Compound & Symmetry & Theory & Bulk modulus K [GPa] \\
\hline
tetragonal Ag$_3$Ba$_2$Ca$_6$Zn & I4mm & PET-OMAD-S (machine-learned potential) & 23 \\
trigonal S$_3$TaTeZr & P3m1 & rVV10 & 46 \\